With r2SCAN+rVV10, we obtain for Ca$_{16}$Bi$_{31}$SbO$_{64}$ [Cm, no. 8] a net spin moment of 0.0 Bohr magnetons per atom. With DFT (r2SCAN), we obtain for La2MgSnO6 [P21/c] a bulk modulus B of 148 GPa.